{"formula": "NbNi2Te2Se", "sg": "P-1", "case": "neutral Ni on the Se site, 36-atom cell, μi = μi(pure element)", "xc": "DFT (r2SCAN)", "remark": "doubtful: it includes the strain energy of another functional's geometry", "E_form [eV]": 3.2}
{"formula": "Y6RuI10", "sg": "P-1", "case": "neutral Ar at an interstitial site, 34-atom cell, μi = μi(pure element)", "xc": "DFT (r2SCAN)", "E_form [eV]": 1.0}
{"formula": "CsCuSe4", "sg": "P2_12_12_1", "case": "neutral vacant Cu site, 48-atom cell, μi = μi(pure element)", "xc": "DFT (r2SCAN)", "remark": "doubtful: it includes the strain energy of another functional's geometry", "E_form [eV]": 1.1}
{"formula": "Sc8Te", "sg": "P-62m", "case": "neutral B at an interstitial site, supercell of 27 atoms, under scandium-rich conditions", "xc": "DFT (r2SCAN)", "E_form [eV]": -0.2}
{"formula": "HfWRuC", "sg": "P-6m2", "case": "neutral C self-interstitial, 32-atom cell, μi = μi(pure element)", "xc": "vdW-DF-cx", "remark": "doubtful: it includes the strain energy of another functional's geometry", "E_form [eV]": 0.0}
{"formula": "HfZr3Zn8", "sg": "P3m1", "case": "neutral vacant Zr site (next to 1 Hf, 12 Zn and 3 Zr), 36-atom cell, μi = μi(pure element)", "xc": "DFT-LDA", "remark": "doubtful: it includes the strain energy of another functional's geometry", "E_form [eV]": 2.1}
{"formula": "Pb5CdSe3Te3", "sg": "Pmm2", "case": "neutral Te on the Pb site (site 1 of 5), 24-atom cell, μi = μi(pure element)", "xc": "DFT (r2SCAN)", "E_form [eV]": 2.5}
{"formula": "Mg6InGa5", "sg": "C2/m", "case": "neutral vacant Mg site (next to 6 Ga, 2 In and 4 Mg), 24-atom cell, μi = μi(pure element)", "xc": "r2SCAN+D3(BJ)-ATM", "E_form [eV]": 0.7}
{"formula": "YbNi2", "sg": "Fd-3m", "case": "neutral vacant Yb site, supercell of 24 atoms, under nickel-rich conditions", "xc": "DFT (r2SCAN)", "remark": "doubtful", "E_form [eV]": 0.7}
{"formula": "In2Al3PAs4", "sg": "R3m", "case": "neutral vacant Al site (next to 3 As and 1 P), 40-atom cell, μi = μi(pure element)", "xc": "DFT (r2SCAN)", "E_form [eV]": 4.3}
{"formula": "Mg5Al9", "sg": "R-3m", "case": "neutral Al on the Mg site (16-fold site), supercell of 56 atoms, under magnesium-rich conditions", "xc": "hybrid DFT (HSE06)", "remark": "doubtful: it includes the strain energy of another functional's geometry", "E_form [eV]": 0.4}
{"formula": "Ti5Ta5W2", "sg": "C2/m", "case": "neutral Ta on the Ti site (next to 6 Ta, 4 Ti and 4 W), 36-atom cell, μi = μi(pure element)", "xc": "DFT (r2SCAN)", "E_form [eV]": -0.1}